r2SCAN run on hexagonal NiFeGe (P63/mmc), (10-10) facet, d_slab = 10.4 Å (remark: not the ground state) finished: magnetization M = 0.94 μB per atom